Simulation summary

Crystal	Symmetry	Theory	Result
Mg2AlSi2	P4/mbm	r2SCAN meta-GGA	Al 3p partial density of states at the Fermi level per eV per Al atom 0.24; Si 3p partial density of states at the Fermi level per eV per Si atom 0.30
Ca3Cu2Si3	Cmcm	r2SCAN meta-GGA	intensity reflection coefficient at 450 nm 44 %; intensity reflection coefficient at 550 nm 50 %; intensity reflection coefficient at 633 nm 48 %; intensity reflection coefficient at 650 nm 47 %